bare Mo(110), F atom (bonded to 3 Mo of the surface; one of 3 alike) of reacted ClF3 (split into Cl (on Mo) and 3 × F (on Mo)), coverage 0.89 per nm² by r2SCAN+rVV10 (remark: other products may be lower) => shortest bond length F-Mo (to the surface) 2.12 Å, longest bond length F-Mo (to the surface) 2.31 Å, height above the adsorbate-free surface's top heavy atom 1.5 Å